Computed values

We ran PET-OMat-S+D3(BJ) (machine-learned potential) on orthorhombic ordered Ga0.2Al0.8As (space group Imm2, orthorhombic) and found that its Θ_D (elastic) is 367.2 K.
We ran MACE-MPA-0 (machine-learned potential) on orthorhombic YCo3Ni2 (space group Cmmm, orthorhombic) and found that its Θ_D (elastic) is 389.2 K.
We ran SevenNet-0 (machine-learned potential) on Sc3AlN4 (space group Pm-3m) and found that its Θ_D (elastic) is 807.6 K.
We ran PET-MAD-S 1.6 (machine-learned potential) on cubic ordered CaTe0.25Se0.75 (space group Pm-3m, cubic) and found that its Θ_D (elastic) is 315.5 K.